Cd₃Y₄Fe₂ (P2/m), on the lattice of Mg3Y4Fe2 / DFT (PBEsol) / density of states within about 0.2 eV of the Fermi level 0.945 states/eV per atom / spin polarisation near the Fermi level -19.18 % / shear modulus (Hill average) 23.44 GPa / Young's modulus (Hill average) 60.46 GPa / largest spin moment on one atom 1.602 μB / Poisson's ratio (Hill average) 0.290
H4Pb2CuO4I2 (P4mm) / SevenNet-l3i5 (machine-learned potential) / formation energy -0.9 eV/atom
Mg2MoInO6 (R3), +1% biaxial strain in the (0001) plane / r2SCAN meta-GGA / magnetic moment 0.1 μB/atom
C4H4N6S2 (C2/c), at 2 GPa / r2SCAN+rVV10 (remark: doubtful) / hole mass (harmonic mean over directions) 2.280 m_e